Computed values

Formula & Symmetry & Functional & Result \\
\hline
UTa$_{2}$OS$_{6}$Cl$_{6}$ & No. 2 & r²SCAN+rVV10 & electron density of states mass 6.3 m_e; effective density of conduction states at 300 K 4e+20 per cm³; distance to the next conduction band of its spin 0.07 eV; distance to the conduction bottom of the other spin 0.75 eV; hole density of states mass 11 m_e; effective density of valence states at 300 K 8.6e+20 per cm³ \\
LaDy$_{3}$S$_{6}$ & No. 11 & r²SCAN & distance to the next valence band 0.36 eV \\
Cs$_{2}$LiRhCl$_{6}$ & No. 164 & r²SCAN+rVV10 & mean Bader charge (Cs) 0.88 e; mean Bader charge (Li) 0.91 e; mean Bader charge (Rh) 1.00 e; mean Bader charge (Cl) -0.61 e \\
NaAgC$_{2}$ & No. 123 & r²SCAN & electron density of states mass 0.69 m_e; effective density of conduction states at 300 K 1.4e+19 per cm³; distance to the next conduction band 3.98 eV; hole mass 0.93 m_e; hole density of states mass 0.93 m_e; effective density of valence states at 300 K 2.3e+19 per cm³ \\
Ba$_{4}$Ag$_{2}$Ga & No. 166 & r²SCAN & nearest neighbours (Ba–Ga) 3.42 Å; nearest neighbours (Ba–Ag) 3.45 Å \\
V4C3 & Cmmm & r²SCAN & colour CIELAB (L*) 79; colour CIELAB (a*) -1; colour CIELAB (b*) 6; colour CIELAB (C*) 6 \\
PdSi$_{3}$P$_{4}$ & No. 121 & HSE & computed band gap 0.9 eV \\
RuAs$_{3}$O$_{9}$ & No. 2 & r²SCAN & electrons per atom (filled shells, O 2p) 4.7; band centre from the valence band top (filled shells, O 2p) -5.03 eV \\